First-principles data

We ran r²SCAN on Na3WN3 [Cc] and found that its mass per unit volume is 4.60 g/cm^3, its energy relative to the most stable decomposition products is -59 meV per atom and its cohesive energy per atom is 4.26 eV/atom.
When Ca4GeN4 [P-1] is calculated with r²SCAN, the formation energy from the elements is -0.98 eV/atom.
When ScHf2Sb [P42/mmc] is calculated with r²SCAN, the calculated electronic band gap is 0.00 eV.
We ran r2SCAN+rVV10 on MgNiIn4 [I4/mcm] and found that its calculated electronic band gap is 0.00 eV.
When a (031) slab of DyV2Fe10 [Immm] is calculated with r²SCAN, the E_surf is 2.27 J m-2.
When ScCrTeO6 [P-31c] is calculated with HSE, the calculated minimum direct band gap is 4.20 eV and the calculated Eg (with SOC) is 4.09 eV.
We ran r²SCAN on Sr2P6O17 [P21] and found that its high-frequency dielectric constant is 2.51, its frequency of the lowest Γ-point optical mode is 46 cm^-1, its max. Gamma-point phonon frequency (incl. LO/TO splitting) is 1385 cm^-1 and its mean polar phonon frequency is 127 cm^-1.
We ran r2SCAN+rVV10 on CoSeCl [C2/m] and found that its modulus of rigidity is 23 GPa and its elastic modulus (E) is 58 GPa.
We ran r²SCAN on the (111) surface of Ti4Fe2As3 [Amm2] and found that its E_surf is 1.61 J m-2.
When CuCl2 [P-1] is calculated with r2SCAN+rVV10, the B0 is 23 GPa.
We ran phonons alone in r2SCAN, at 300 K on Y4N3 [R-3m] and found that its r2SCAN electron mean free path at 300 K, including any spin-orbit correction is 10.7 nm and its phonon contribution to the electrical resistivity at 300 K is 29.95 micro-ohm cm.
When TaV2C [Cmcm] is calculated with r²SCAN, the resistivity ρ at 300 K is 14.3 micro-ohm cm.